## transition state of the gas-phase ligand exchange WH2Cp2 + Al(N(CH3)2)3 → WH(N(CH3)2)Cp2 + AlH(N(CH3)2)2, singlet path
ωB97X-D3(BJ) results
W-H distance (breaking bond): 2.38 Å
W-H Mayer bond order (breaking bond): 0.27
Al-N distance (breaking bond): 1.87 Å
Al-N Mayer bond order (breaking bond): 0.77
W-N distance (forming bond): 2.86 Å
W-N Mayer bond order (forming bond): 0.26

## InGaZnO₄ in a low-density amorphous state at 5.24 g/cm³, O atom (bonded to 1 In, 2 Ga and 1 Zn; to 1 In and 2 Ga without the defect; 2.95 Å from the defect) at an O vacancy with one H 4.2 Å away (charge -1; as H on metal; the missing O was bonded to 2 In and 1 Zn; the metals nearest to the vacant site are In at 1.6 Å, In at 1.8 Å, Zn at 2.2 Å, Zn at 2.6 Å and In at 3.4 Å)
HSE06 on r²SCAN geometries results
remark: such values missed their lab check; a learned potential made the glass; metals trap two of the electrons, and in HSE06 such forms are almost never as stable as charge +1
quadrupole coupling C_Q of ¹⁷O: -3.49 MHz

## SiHF₂(a) → SiF₂(a) + H(a) on the Pt(111) facet
RPBE//rev-vdW-DF2 results
remark: the saddle is mainly another motion than the bond's breaking
activation barrier from the adsorbed reactant: 0.08 eV

## reaction Rh(MeCp)(chd)* → Rh(cyclo[C(CH2)CHCHCHCH])(chd)* + H* on Rh(111) precovered with 7.6 CO per nm², 1.57 nm² cell, chd: 1,3-cyclohexadiene
RPBE//rev-vdW-DF2 results
remark: any barrier to entering the layer is left out
energy of the transition state relative to the gas-phase reactant: 1.33 eV

## wurtzite ZnO with Al on 4.17% of the cation sites and compensating vacancies on 2.08% of the cation sites, stress-free, one quasi-random Zn45Al2O48 cell
DFT-PBEsol results
remark: not checked against measurements; the gap is narrow, which makes responses unsure
longitudinal sound speed along c at open circuit: 6.29 km/s

## zinc-blende ZnS (F-43m), C on Zn's site
r²SCAN with HSE06 band edges results
remark: a charge may not be stable; the host's gap may be too narrow
transition level above valence band (-1/-2): 3.26 eV
transition level below conduction band (-1/-2): 0.11 eV

## a Ge vacancy near the interface of SiO2 on Si0.5Ge0.5(001) strained to Si, 2.0 Å into the Si0.5Ge0.5 from interface 2, at a site bonded to 1 Ge + 3 Si, Fermi level at the VBM of Si0.5Ge0.5, against Ge
DFT-HSE06 results
remark: one site in one model; the defect moves or rebonds away from this site; not converged with the cell's size; not checked against measurements
formation energy (charge +2): 3.78 eV
formation energy (charge +1): 3.18 eV

## gaseous RhF6, name: rhodium hexafluoride
G0W0@ωB97X-D3(BJ)//ωB97X-D3(BJ) results
remark: not checked against measurements
binding energy of occupied level 13 (counted from the highest, with levels of like energy grouped): 37.7 eV

## Langmuir–Hinshelwood step Co(tmeda)Cl₂* + B* → Co(tmeda)Cl* + BCl* on Co(0001), tmeda: tetramethylethylenediamine
optB88-vdW//rev-vdW-DF2 results
remark: this method puts whole depositions too far uphill; a bond is so stretched that an adsorbate may be little more than its pieces; a pose with a barely broken bond is lower
reaction energy (each species adsorbed separately): -0.30 eV

## amorphous 2:3:1 indium-gallium-zinc oxide, Zn atom (bonded to 4 O; 3.40 Å from the defect) at interstitial H (charge -1; as a hydroxyl; nearest metals Ga at 2.6 Å, Ga at 2.6 Å, Ga at 2.8 Å, Ga at 3.4 Å and Zn at 3.4 Å)
HSE06 on r²SCAN geometries results
remark: such values missed their lab check; a learned potential made the glass; it may ionize in a larger cell; metals trap two of the electrons, and in HSE06 such forms are almost never as stable as charge +1
quadrupole coupling C_Q of ⁶⁷Zn: 17.3 MHz

## (101) surface of α-cristobalite SiO₂ with 4.9 Q³ silanols per nm², reaction O-AlMeCl* + H2O2 → O-AlCl(OMe)* + H2O (oxidant's insertion; following O-H* + AlMe2Cl → O-AlMeCl* + CH4; the grafted Al is bonded to one O and one OH of the surface), 1.63 nm² cell
HSE06-D3(BJ)//r²SCAN+rVV10 results
remark: not checked against measurements
adsorption energy before reaction (negative if bound): -0.86 eV
reaction energy (from the separated reactants to the separated products): -3.78 eV
reaction energy (from the separated reactants to the separated products, at the best site found): -3.95 eV
reaction energy (from the separated reactants to the adsorbed products, before desorption): -4.29 eV
desorption energy of the gaseous product: 0.51 eV

## theta-aluminum oxide (C2/m), fluorine at the oxygen position next to nitrogen at the oxygen position (F_O–N_O), charge +1, spin 1/2, on the O site with 3 Al at a mean 1.83 Å and the O site with 3 Al at a mean 1.79 Å, about C1 symmetry, nucleus: F with 2 Al at 1.80 to 2.09 Å, part of the defect, 2.79 Å from the atom with the most spin
DFT-HSE06 results
remark: in a test radical the isotropic part was over 25% off the all-electron value
principal ¹⁹F hyperfine value (smallest in size): -1.22 MHz
principal ¹⁹F hyperfine value (middle in size): -1.26 MHz
principal ¹⁹F hyperfine value (largest in size): 21.8 MHz
core-polarization part of the isotropic ¹⁹F hyperfine coupling: -3.25 MHz

## Al,Ta-codoped polar orthorhombic ZrO₂ (Pca2₁) with 6.25% Al and 6.25% Ta on the cation sites, (001) film at 0% biaxial strain, one quasi-random Zr28Al2Ta2O64 cell, uniform polarization reversal with oxygen crossing the cation planes, through Pbcm
DFT-r2SCAN results
remark: the same calculation in r2SCAN+rVV10 missed its lab check; real films switch at far lower fields
intrinsic coercive field from the path's steepest slope (forward): 15.8 MV/cm
intrinsic coercive field from the path's steepest slope (backward): 16.8 MV/cm

## wurtzite AlN (P63mc), Hf on Al's site next to Hf on Al's site, charge -1, spin 1/2, about Cs symmetry, nucleus: Al with 4 N at 1.86 to 1.90 Å, 3.14 Å from the atom with the most spin, mean of 2 alike
DFT-HSE06 results
remark: the isotropic part lacks core polarization
isotropic ²⁷Al hyperfine coupling a: 10.7 MHz
axial ²⁷Al hyperfine coupling b (A∥ = a + 2b): 0.17 MHz

## monoclinic hafnia (P2₁/c), magnesium at the hafnium position next to scandium at the hafnium position (Mg_Hf–Sc_Hf), in its lowest form at each charge
DFT-r2SCAN results
remark: not checked against measurements
relaxation volume (charge -1, Fermi level at the valence band top): 0.9 Å³
relaxation volume (charge -1, Fermi level at the conduction band bottom): 0.0 Å³
slope of the formation energy with tensile biaxial strain in the (001) plane (charge -1, Fermi level at the valence band top): -15 meV/%
slope of the formation energy with tensile strain under uniaxial stress along [100] (charge -1, Fermi level at the valence band top): -74 meV/%

## monoclinic-phase HfO₂ (P21/c) with 1.56% of anion sites occupied by Se, stress-free, Hf32O63Se cell
DFT-PBEsol results
remark: not checked against measurements
energy relative to the polar Pca21 phase: -64.8 meV per formula unit

## A-lanthana, bismuth at the lanthanum position (Bi_La), charge +2, on the O site with 4 La at 2.37 to 2.45 Å
DFT-r2SCAN results
Bader charge of O (one atom 1.6 Å from the defect's centre): -1.35 e
Bader charge of O (mean over 3 atoms 2.2 Å from the defect's centre): -1.26 e
Bader charge of La (one atom 2.6 Å from the defect's centre): 2.10 e
Bader charge of La (mean over 2 atoms 2.7 Å from the defect's centre): 2.10 e
Bader charge of O (mean over 3 atoms 3.8 Å from the defect's centre, the lower in value of 2 sorts there): -1.41 e
Bader charge of O (mean over 3 atoms 3.8 Å from the defect's centre, the higher in value of 2 sorts there): -1.29 e

## clean CoSi₂(111) surface with Si–Co–Si trilayer termination, surface Co atom (bonded to 7 Si, and to I of the adsorbate; 0.5 Å below the adsorbate-free surface's top heavy atom; one of 3 alike) beside reacted SiI4 (split into I2Si (on Co and Si) and 2 × I (on Co and Si)), coverage 0.91 per nm²
PBEsol ΔSCF on r²SCAN+rVV10 geometries results
remark: its lab check passed, but had no case like this; other products may be lower
core-level Co 2p3/2 binding-energy shift (relative to the substrate's own line): -0.12 eV

## Cu(hfac)(vtms) adsorbed on Al-terminated θ-CuAl2(001) precovered with 1.6 hfac per nm², 1.83 nm² cell, hfac: hexafluoroacetylacetonate, vtms: vinyltrimethylsilane, SiC5H12
rev-vdW-DF2 results
remark: the surface itself rearranges; the layer rearranges into a higher form than its reference, and a lower one may exist
net Bader charge on the adsorbate: -2.32 e
work function change on adsorption: -0.42 eV
highest harmonic wavenumber of the adsorbate: 3099 cm-1

## HfZrO4 (Pc), Ta on Hf's site next to Y on Hf's site, an ordered alloy, in its lowest form at each charge
DFT-HSE06 results
remark: the supercell may bias an open shell's anisotropy; not checked against measurements
change in formation energy at a hydrostatic volume change of -1.5% (charge -1, Fermi level at the valence band top): 108 meV
change in formation energy at a hydrostatic volume change of +1.5% (charge -1, Fermi level at the valence band top): -96 meV
change in formation energy at -2% biaxial strain in the (001) plane (charge -1, Fermi level at the valence band top): 148 meV
change in formation energy at +2% biaxial strain in the (001) plane (charge -1, Fermi level at the valence band top): -141 meV
change in formation energy at -1% strain under uniaxial stress along [100] (charge -1, Fermi level at the valence band top): 2 meV
change in formation energy at +1% strain under uniaxial stress along [100] (charge -1, Fermi level at the valence band top): -1 meV

## a 3-atom Cu cluster on bare IrO2(110), lowest flat-lying form
r²SCAN+rVV10 results
remark: the thin slab distorts
shortest Cu-Cu distance within the cluster: 2.44 Å
shortest distance to a surface O atom: 1.90 Å
net Bader charge on the cluster: 1.33 e
net Hirshfeld spin moment on the cluster: 0.0 μB
adhesion energy against the free cluster frozen in this shape (positive if bound): 7.77 eV

## rhombohedral LAO (R3̄c), silicon interstitial (Siᵢ), in the growth that favours it most, with chemical potentials relative to the elements of 0 eV for Si
r²SCAN with HSE06 band edges results
remark: a lower state may be missing; an unsure finite-size correction; not checked against measurements
formation energy with Fermi level at valence band top (charge +4): -5.60 eV
formation energy with Fermi level in mid gap: 5.04 eV

## trimolybdenum silicide (Pm3̄n), Cr3Si-type structure, in tension along [100], other stresses relaxed
DFT-r2SCAN results
remark: past the first instability in r2SCAN
distance between the Mo-Mo neighbours that the load stretches most (at 35% tensile strain): 3.297 Å
distance between the Mo-Mo neighbours that the load stretches most (at 37.5% tensile strain): 3.358 Å

## near-interface Ge dangling bond (back bonds: 2 Ge, 1 O) in HfO₂ on Ge(001), 0.4 Å into the Ge from interface 2, the lower (001) face of Ge against HfO2, total charge 0, reaction: among the atoms of Ge-H + HF, a step that breaks Ge-H, O-Hf, Hf-O, O-H and Hf-F and forms Ge-F, Hf-O and H-H
DFT-r2SCAN results
remark: one path at one site in one model; a more direct path may be much lower; an end point may not be fully relaxed; may include a change elsewhere in the stack; more than one step, with one saddle converged; not checked against measurements
energy of the transition state relative to the neutral passivated site alone and HF in the gas: 0.16 eV

## the intermediate in the aqueous cleavage of the Hf-O bond of HfF3-OHf(OH)3 (a cluster model of HfO2) by HF with H3O⁺, 3 further explicit waters, etchant at 1 mol/L, its parts already together, a path on which the metal first binds the new group; at this point: with the bond whole and a new group other than water on the metal
ωB97M-V/SMD//B3LYP-D4 results
Hf-O Wiberg bond order (bond to the leaving group): 0.45
intrinsic atomic orbital charge on the central Hf: 1.90 e
intrinsic atomic orbital charge on the leaving O: -0.81 e

## a-SiOCN containing 11 at.% H (Si₄₀O₄₀N₁₈C₁₀H₁₄ cell), reaction Si-N + CH3OH → Si-OCH3 + H-N of one molecule with one Si-N bond, at one 1.75 Å bond picked for a low product, with the attacked Si bonded to 2 O and 2 N, and the leaving N to 3 Si at angles of 125° and 126° to the bond, in the product
r²SCAN+rVV10 results
remark: the glass is a bond-switching model
Bader charge of the attacked Si: 3.21 e
Bader charge of the leaving N: -2.01 e
Bader charge of the molecule's O: -1.38 e
Bader charge of the transferred H: 0.47 e

## a-InZnO (In:Zn = 1:1), In atom (with a share of the trapped electrons; neighbours O at 2.14, 2.14, 2.22 and 2.52 Å; nearest metal Zn at 2.61 Å; 2.33 Å from the defect) at an O vacancy holding one H (charge -1; as H on metal; the missing O was bonded to 3 In; nearest metals In at 2.1 Å, In at 2.2 Å, In at 2.3 Å, Zn at 3.1 Å and Zn at 3.2 Å)
DFT-r2SCAN results
remark: a learned potential made the glass; it may ionize in a larger cell; metals trap two of the electrons, and in HSE06 such forms are almost never as stable as charge +1
gain of s electrons in the atom's sphere (relative to the same atom without the defect): 0.18

## magnesium-doped Hf₀.₇₅Zr₀.₂₅O₂ in the polar Pca2_1 phase, Mg on 3.12% of cation sites with compensating V_O on 1.56% of O sites, stress-free, one quasi-random Hf23Zr8MgO63 cell
DFT-HSE06 results
remark: not checked against measurements
calculated band gap (counting any defect levels): 5.30 eV

## GaInAs₂, Ga primary knock-on atom (PKA), CuAu-ordered zinc blende structure, bonded to 4 As, 144-atom cell at 0 K, kicked about 3° off [111], 5° from pointing at a bonded neighbour, on a line that passes 0.2 Å from the As atom 2.5 Å ahead, one trajectory after a recoil of 13.1 eV
r²SCAN molecular dynamics results
distance of the struck atom from its site (at 6.78 fs): 0.40 Å
distance of the struck atom from its site (at 8.73 fs): 0.51 Å
distance of the struck atom from its site (at 12.93 fs): 0.73 Å
distance of the struck atom from its site (at 18.32 fs): 0.93 Å
distance of the struck atom from its site (at 27.07 fs): 1.02 Å
distance of the struck atom from its site (at 38.35 fs): 0.96 Å

## TiAlN2 (I41/amd), Cl migration by the interstitial mechanism, at rest Cl takes a site of N and pushes that atom out, in the slowest direction, along [001]
RPBE + harmonic transition-state theory on rescaled r²SCAN geometries and vibrations results
remark: not checked against measurements; the small cell strains the interstitial, raising its energy; the small cell strains the saddle, raising its energy; a lower path may have been missed; most of the impurity would be trapped at vacancies, so a measured diffusivity would be lower
log10 of the diffusivity in m²/s (100 °C): -54.4
log10 of the diffusivity in m²/s (400 °C): -33.1
log10 of the diffusivity in m²/s (800 °C): -23.3
activation energy of diffusion (Arrhenius slope at 400 °C): 3.52 eV
log10 of the diffusion prefactor D0 in m²/s (400 °C): -6.7

## wurtzite AlN with 8.33% Mg and 8.33% Ti on the cation sublattice, (0001) film at -1% biaxial strain, one quasi-random Al40Mg4Ti4N48 cell, uniform polarization reversal through the layered hexagonal structure
HSE06 on r²SCAN+rVV10 geometries results
calculated band gap (at the transition state): 2.24 eV

## zinc blende gallium(III) arsenide, boron at the gallium position next to a gallium vacancy defect (B_Ga–v_Ga), charge -1, Cs symmetry, local vibrational mode: the 2nd highest of 3
DFT-r2SCAN results
isotope shift of the harmonic wavenumber (¹⁰B in place of ¹¹B at the defect's B): 21.6 cm-1